wurtzite GaN, In–vacancy defect pair (InGa–VN), charge +2, spin 1/2, about Cs symmetry, nucleus: In with 3 N at 2.10 to 2.11 Å, part of the defect and with the most spin
functional: r²SCAN on HSE06 geometries
quadrupolar coupling constant CQ of ¹¹⁵In: 368 MHz
Voronoi spin population of the atom: 0.232 electrons

amorphous In-Ga-Zn oxide (In:Ga:Zn = 1:2:1), random atom, defect-free
functional: r²SCAN ΔSCF
remark: not checked against measurements; a learned potential made the glass
Zn 2p core-level shift (CLS) averaged over 16 sites and referenced to the mean Zn binding energy in the defect-free film: -0.03 eV
Eb(Zn 2p, lowest of 16 sites) − Eb(Zn 2p, defect-free film mean): -0.45 eV
ΔBE(Zn 2p) relative to the Zn mean in the defect-free film (max of 16 sites): 0.62 eV
dispersion (1 s.d.) of zinc 2p core-level shifts among 16 sites: 0.28 eV
average Zn 2p chemical shift for zinc bonded to 4 O (12 sites, relative to the mean zinc binding energy in the defect-free film): 0.01 eV
average Zn 2p chemical shift for zinc bonded to 5 O (3 sites, relative to the mean zinc binding energy in the defect-free film): -0.24 eV